Q: What does HSE06 give for neutral interstitial Sr (Sr$_\text{i}$) in tetragonal SrMgPd$_{2}$Ga (I$\bar{4}$m2, tetragonal) (25-atom cell, from the pure elements) (remark: doubtful: it includes the strain energy of another functional's geometry)?
A: The formation energy is 2.80 eV.